DFT results

* Al3AsSb2 (P3m1): MACE-MPA-0 (machine-learned potential) minimum optical phonon frequency ω_min at the Γ point (imaginary modes negative) 49.92 cm^-1
* ordered Ga0.6Al0.4As0.8Sb0.2 (R3m): GGA-PBE minimum optical phonon frequency ω_min at the Γ point (imaginary modes negative) 39.30 cm^-1
* L12 LuAl3 (Pm-3m), +1% (001) biaxial strain: GGA-PBEsol minimum optical phonon frequency ω_min at the Γ point (imaginary modes negative) 176.7 cm^-1
* CdCuW2O8 (P2): PET-OMAD-S (machine-learned potential) minimum optical phonon frequency ω_min at the Γ point (imaginary modes negative) 69.83 cm^-1
* InSn2NbO6 (P4/mmm): GGA-PBEsol minimum optical phonon frequency ω_min at the Γ point (imaginary modes negative) -242.7 cm^-1
* delta-TiN, +1.5% axial strain in the [110] direction: MEAM (force field) minimum optical phonon frequency ω_min at the Γ point (imaginary modes negative) 454.7 cm^-1
* MgFe6Ga6 (P6/mmm): MACE-MPA-0 (machine-learned potential) minimum optical phonon frequency ω_min at the Γ point (imaginary modes negative) 74.36 cm^-1
* wurtzite Si0.5Ge0.5 (P63mc), +1.2% axial strain in the [11-20] direction: PET-OMAD-S (machine-learned potential) minimum optical phonon frequency ω_min at the Γ point (imaginary modes negative) 68.36 cm^-1
* Sc4AgPb (P-6m2): SevenNet-0 (machine-learned potential) minimum optical phonon frequency ω_min at the Γ point (imaginary modes negative) 34.79 cm^-1
* CaZrTa2O8 (C2): MACE-MPA-0 (machine-learned potential) minimum optical phonon frequency ω_min at the Γ point (imaginary modes negative) 96.12 cm^-1
* PbAl2ZrO6 (P4/mmm): GGA-PBEsol minimum optical phonon frequency ω_min at the Γ point (imaginary modes negative) -249.2 cm^-1
* ordered W0.5Mo0.5SSe (P3m1), -2.4% (0001) biaxial strain: PBE+D3(BJ) minimum optical phonon frequency ω_min at the Γ point (imaginary modes negative) 31.52 cm^-1, mean high-frequency relative permittivity 12.98, n_∞ (orientational average) 3.603
* ordered Ge0.25Si0.75 (R3m), +2% (0001) biaxial strain: DFT-LDA minimum optical phonon frequency ω_min at the Γ point (imaginary modes negative) 94.80 cm^-1
* α-LiAlO2 (R-3m): GGA-PBEsol minimum optical phonon frequency ω_min at the Γ point (imaginary modes negative) 256.2 cm^-1, mean high-frequency relative permittivity 3.113, n_∞ (orientational average) 1.764, n_e − n_o -0.053 [expt.: LiAlO2 (phase not stated): refractive index 1.606 (at 589 nm, along c)]
* ordered MgCuSi0.5Ge0.5O4 (Imm2): MACE-MPA-0 (machine-learned potential) minimum optical phonon frequency ω_min at the Γ point (imaginary modes negative) 96.55 cm^-1
* BaSr2Sb2 (Cmc21): PET-OMat-S (machine-learned potential) minimum optical phonon frequency ω_min at the Γ point (imaginary modes negative) 38.67 cm^-1